Calculated properties

Within r2SCAN meta-GGA, La2Pt6GaB (I4mm, no. 107) is found to have a DOS at EF with SOC of 0.16 per eV per atom.

Within r2SCAN meta-GGA, CoNi2Ir (Cm, no. 8) is found to have a DOS at EF with SOC of 1.07 per eV per atom and an atomisation energy per atom including spin-orbit effects of 5.02 eV/atom.

Within r2SCAN+rVV10, Ac2Ni2I (P-6m2, no. 187) is found to have a DOS at EF with SOC of 0.75 per eV per atom.

Within r2SCAN meta-GGA, SrPdPt2Ga2 (P-3m1, no. 164) is found to have a DOS at EF with SOC of 0.38 per eV per atom.